Calculations on AlGa$_3$Pt$_{12}$ [P-42m] with r²SCAN yield a mean atomic volume of 14.9 Å³/atom.
With r²SCAN, we obtain for FeNi$_2$Pt(100) surface [I-4m2] (3.6 Å film) a surface energy σ of 2.37 J/m^2.
With GGA-PBEsol, we obtain for the S$_\text{Se}$ defect in Se$_2$Y$_3$ [P-3m1] (1 in 14) an energy of substitution of -0.56 eV.
Calculations on the C$_\text{N}$ defect (site 3 of 5) in N$_8$Sc$_7$Y [P4/mmm] (12.5% C) with PBE0 yield a computed E$_{LUMO}$ − E$_{HOMO}$ of 0.000 eV.